Simulation summary

[r²SCAN] C54-TiSi2(001) slab, t_film = 4.3 Å: work function = 3.89 eV; vs experimental value: TiSi2 (Fddd): work function = 3.95 eV